When Cd2CsORbSe2 (#2) is calculated with DFT-PBEsol, the direction-averaged hole mass m_h (harmonic mean) is 0.580 m_0 and the alloy formation enthalpy from the C2/m parent compounds Cs2Cd2OSe2 and Rb2Cd2OSe2 is 1.946 meV/atom.
When Al3GaSe8Zn2 (#166) is calculated with DFT-HSE06, the direction-averaged hole mass m_h (harmonic mean) is 0.514 m_0 and the alloy formation enthalpy from the Fd-3m parent compounds ZnGa2Se4 and ZnAl2Se4 is 0.864 meV/atom.
We ran DFT-HSE06 on Ag11NaO16Sb4 (#3) and found that its direction-averaged hole mass m_h (harmonic mean) is 2.166 m_0.
We ran mBJ on Hf2N4Sn (#63) and found that its direction-averaged hole mass m_h (harmonic mean) is 0.568 m_0.
When Pb2SrTe3 (#12) is calculated with DFT-HSE06, the direction-averaged hole mass m_h (harmonic mean) is 0.196 m_0.
When GeSSe (#14) is calculated with rev-vdW-DF2, the direction-averaged hole mass m_h (harmonic mean) is 0.525 m_0.
When NbV2Ga3F18 (P-1) is calculated with DFT-PBEsol (remark: doubtful), the direction-averaged hole mass m_h (harmonic mean) is 0.749 m_0.
We ran DFT-r2SCAN on Cs4K4SeTe3 (#107) (remark: doubtful) and found that its direction-averaged hole mass m_h (harmonic mean) is 1.566 m_0.
We ran GLLB-SC on a sheet of HfSHBr (R3m) (2 layers) and found that its direction-averaged hole mass m_h (harmonic mean) is 0.613 m_0.
We ran HSE06+D3(BJ) on a 2D form of Bi5S4SbTe5 (#8) (2L) (remark: doubtful) and found that its direction-averaged hole mass m_h (harmonic mean) is 0.655 m_0.
When Pt3S8Sn (#164) is calculated with DFT (LDA), the direction-averaged hole mass m_h (harmonic mean) is 0.836 m_0.
We ran r2SCAN+rVV10 on MoO12W3 (#8) (remark: doubtful) and found that its direction-averaged hole mass m_h (harmonic mean) is 1.688 m_0.
We ran DFT-HSE06 on Rb6BiAsS8 (P-43m) (remark: doubtful) and found that its direction-averaged hole mass m_h (harmonic mean) is 2.924 m_0.
When Bi2Ga2HfNi4Ti3 (#5) is calculated with DFT-r2SCAN, the direction-averaged hole mass m_h (harmonic mean) is 0.832 m_0 and the alloy formation enthalpy from the I-42d parent compounds Hf2Ni2GaBi and Ti2Ni2GaBi is 6.625 meV/atom.
When Cs2KMoCl6 (Fm-3m) is calculated with DFT-r2SCAN, the direction-averaged hole mass m_h (harmonic mean) is 3.424 m_0 and the largest atomic spin magnetic moment is 2.495 Bohr magnetons.
When AgCuRb2S4Zn2 (#12) is calculated with HLE16 (remark: doubtful), the direction-averaged hole mass m_h (harmonic mean) is 1.409 m_0.
We ran DFT (LDA) on GaInS2 (#12) and found that its direction-averaged hole mass m_h (harmonic mean) is 0.301 m_0.
When BiO8TaY2 (#119) is calculated with DFT-PBEsol (remark: doubtful), the direction-averaged hole mass m_h (harmonic mean) is 2.011 m_0.
When GeHfO3 (#160) is calculated with DFT-r2SCAN, the direction-averaged hole mass m_h (harmonic mean) is 1.522 m_0.
When CrCs4S2Se2 (#5) is calculated with DFT-PBEsol (remark: doubtful), the direction-averaged hole mass m_h (harmonic mean) is 2.231 m_0.
We ran rVV10 on a 2D form of NiO8Pt3 (#166) (2L) and found that its direction-averaged hole mass m_h (harmonic mean) is 4.499 m_0.
When BeZnTeS (Cm) is calculated with DFT-HSE06 (remark: doubtful), the direction-averaged hole mass m_h (harmonic mean) is 0.334 m_0.
When Cl6PoRb2 (#87) is calculated with BEEF-vdW (remark: doubtful), the direction-averaged hole mass m_h (harmonic mean) is 3.087 m_0.
We ran DFT (LDA) on Sc4GeO8 (C2/m) (remark: doubtful) and found that its direction-averaged hole mass m_h (harmonic mean) is 6.840 m_0.
When Bi2Sb4SeTe8 (#8) is calculated with r2SCAN+D3(BJ), the direction-averaged hole mass m_h (harmonic mean) is 0.182 m_0.
When As2CaP4Sr (#1) is calculated with DFT-PBEsol (remark: doubtful: the gap is so narrow that the bands may be inverted), the direction-averaged hole mass m_h (harmonic mean) is 0.367 m_0.
We ran vdW-DF on a 2D form of SnO (stannous oxide) (#29) (1 ML) and found that its direction-averaged hole mass m_h (harmonic mean) is 1.361 m_0.
When AlAsB2P2 (#119) is calculated with PBEsol+D3(BJ), the direction-averaged hole mass m_h (harmonic mean) is 0.281 m_0.
We ran SCAN+rVV10 on Pt3S9SeSn2 (#8) (remark: doubtful) and found that its direction-averaged hole mass m_h (harmonic mean) is 1.036 m_0.
When Hf2ZrSnS8 (C2/m) is calculated with rVV10, the direction-averaged hole mass m_h (harmonic mean) is 0.664 m_0, the G_VRH is 22.12 GPa, the Young's modulus (Voigt–Reuss–Hill average) is 55.45 GPa and the Poisson's ratio (Voigt–Reuss–Hill average) is 0.253.
We ran DFT-r2SCAN on GeInO3 (#162) and found that its direction-averaged hole mass m_h (harmonic mean) is 0.849 m_0.
We ran HSE12 on Bi3Li4SbSr4 (#107) and found that its direction-averaged hole mass m_h (harmonic mean) is 0.218 m_0, its G_VRH is 24.03 GPa, its Young's modulus (Voigt–Reuss–Hill average) is 58.02 GPa, its ω_max(Γ) of the simulation cell is 349.1 1/cm, its alloy formation enthalpy from the P4/nmm parent compounds LiSrBi and LiSrSb is 1.280 meV/atom and its Poisson's ratio (Voigt–Reuss–Hill average) is 0.207.